Computed values

[LDA] MnS2 (R-3m): N(E) within ~0.2 eV of EF = 0.473 states/eV per atom, ⟨vF⟩ = 2.528 10⁵ m/s, electron spin polarization in an energy window around EF = -16.65 %, largest local spin magnetic moment μ_spin = 2.595 μB [lab value: MnS2 (Pa-3): ordered moment = 5 μB (for Mn, 4.2 K)]
[PBEsol] CSiO4 (I41md), +2.4% uniaxial strain along [110], other dimensions held: hole conductivity effective mass (directional harmonic mean) = 2.219 m_0, energy difference ΔE with respect to the unstrained lattice = 2.863 meV atom⁻¹, uniaxial stress (+ tensile, − compressive) = 4.663 GPa
[PBE] chalcopyrite AgGaSe2 (I-42d), -2.4% biaxial strain in the (001) plane: energy difference ΔE with respect to the unstrained lattice = 5.243 meV atom⁻¹, mean in-plane stress σ∥ (positive = tensile) = -1.329 GPa
[PBE+D3(BJ)] SnCdO2 (P2_1/m): formation energy = -1.12 eV per atom